DFT results

RPBE on rescaled rev-vdW-DF2 geometries gives interstitial H in the subsurface of Al-terminated θ-CuAl2(001) (1.4 × 10¹⁴ H atoms/cm², most stable position in the 2.15–5 Å depth range) (remark: the same calculation in rev-vdW-DF2 missed its lab check on pure metals) an absorption energy (H taken from gaseous ½ H2, negative if exothermic) of 0.56 eV and an energy relative to H on the surface of 0.52 eV. RPBE on rescaled rev-vdW-DF2 geometries gives Si/Ti-terminated Ti5Si3(0001) with F in a subsurface interstitial position (2.1 × 10¹⁴ F atoms/cm², most stable position in the 2.15–4.3 Å depth range) (remark: the same calculation in rev-vdW-DF2 missed its lab check on pure metals) an absorption energy (F taken from gaseous HF minus ½ H2, negative if exothermic) of -0.79 eV. RPBE on rescaled rev-vdW-DF2 geometries gives subsurface interstitial S under the Al-terminated Al3Ti(110) surface (1.4 S atoms/nm², most stable site 2.15 to 5 Å deep) (remark: the same calculation in rev-vdW-DF2 missed its lab check on pure metals; metastable, as a structure with a displaced host atom lies over 1 eV lower) an absorption energy (S taken from gaseous H2S minus H2, negative if exothermic) of 2.27 eV and an energy relative to S on the surface of 3.96 eV. rev-vdW-DF2 predicts that interstitial boron just below the niobium (110) surface (1.6 × 10¹⁴ B atoms/cm², most stable position in the 2.15–4.3 Å depth range) (remark: this method missed its lab check on pure metals) has an absorption energy (B taken from gaseous BH3 minus 3/2 H2, negative if exothermic) of -0.92 eV and an energy relative to B on the surface of -0.09 eV. BEEF-vdW on rescaled rev-vdW-DF2 geometries predicts that Ni/Si-terminated NiSi(010) with B in a subsurface interstitial position (axis order b < a < c, 1.7 nm⁻² of B, most stable site (depth 2.15–4.3 Å)) (remark: the same calculation in rev-vdW-DF2 missed its lab check on pure metals) has an absorption energy (B taken from gaseous BH3 minus 3/2 H2, negative if exothermic) of 0.77 eV and an energy relative to B on the surface of 1.05 eV. r²SCAN+rVV10 on rescaled rev-vdW-DF2 geometries predicts that subsurface interstitial B under the Si-terminated C49-TiSi2(021) surface (axes a < c < b, 1.2 B atoms/nm², most stable site 2.37 to 4.73 Å deep) (remark: the same calculation in rev-vdW-DF2 missed its lab check on pure metals; the real surface would probably be partly covered by its own adatoms; a host atom moved far off its site) has an absorption energy (B taken from gaseous BH3 minus 3/2 H2, negative if exothermic) of 0.33 eV and an energy relative to B on the surface of 1.12 eV. RPBE on rescaled rev-vdW-DF2 geometries gives interstitial phosphorus just below the tungsten (100) surface (1.2 × 10¹⁴ P atoms/cm², most stable position in the 2.15–4.3 Å depth range) (remark: the same calculation in rev-vdW-DF2 missed its lab check on pure metals; metastable, as a structure with a displaced host atom lies over 1 eV lower) an absorption energy (P taken from gaseous PH3 minus 3/2 H2, negative if exothermic) of 4.98 eV and an energy relative to P on the surface of 8.01 eV. rev-vdW-DF2 predicts that interstitial chlorine just below the scandium-terminated (010) surface of ScSi (axes c < a < b, 1.7 Cl atoms/nm², most stable site 2.15–4.3 Å below the surface) (remark: this method missed its lab check on pure metals; metastable, as a structure with a displaced host atom lies over 1 eV lower) has an absorption energy (Cl taken from gaseous HCl minus ½ H2, negative if exothermic) of 1.69 eV and an energy relative to Cl on the surface of 4.17 eV. RPBE on rescaled rev-vdW-DF2 geometries predicts that subsurface interstitial F under the Rh(100) surface (1.7 F atoms/nm², most stable site 2.15 to 4.3 Å deep) (remark: the same calculation in rev-vdW-DF2 missed its lab check on pure metals) has an absorption energy (F taken from gaseous HF minus ½ H2, negative if exothermic) of 5.33 eV and an energy relative to F on the surface of 5.28 eV.